Simulation summary

Crystal; Symmetry; Case; Method; Average volume per atom [A^3/atom]
Li7NbO6; R3; -1% biaxial strain in the (0001) plane; DFT-PBEsol; 9